First-principles data

Within DFT (r2SCAN), a Zr vacancy (V$_\text{Zr}$) in ordered Hf$_{0.5}$Zr$_{0.5}$O$_2$ in Pc (net magnetization 0 μB (q = -2), 1 μB (q = -3), metastable geometry for q = -3) (remark: one charge is never the lowest (negative U); one vibration describes it poorly; such values missed their lab check) is found to have an effective phonon energy (charge -2, along the -2/-3 configuration coordinate) of 79 meV and an effective phonon energy (charge -3, along the -2/-3 configuration coordinate) of 45 meV.